ωB97X-D3(BJ) predicts that gaseous CdI⁺ (singlet, cation of: cadmium monoiodide) has a r(Cd-I) of 2.527 Å.